Computed values

fcc Ag, (110) surface plane, 11.7 Å film
functional: BLYP
density of electronic states g(E) within roughly 0.2 eV on either side of the Fermi level: 0.324 states/eV per atom

C15 Ni2Zr, neutral Ni-on-Zr antisite defect (Ni_{Zr}), 24-atom cell, Ni-rich
functional: PBE
E_f: -1.67 eV

monoclinic NbSe4V [P2/m], two-dimensional crystal, 1 layer
functional: PBE+D3(BJ)
mean nearest-neighbour (NN) spacing: 2.523 angstrom
vertical distance between the top and bottom atoms: 3.323 angstrom
lattice parameter along the a axis: 3.380 angstrom
b-axis lattice constant: 5.859 angstrom

rhombohedral GaGeSbTe4 [R3m], two-dimensional crystal, 2 layers
functional: rVV10
remark: doubtful
density of electronic states g(E) within roughly 0.2 eV on either side of the Fermi level: 0.690 states/eV per atom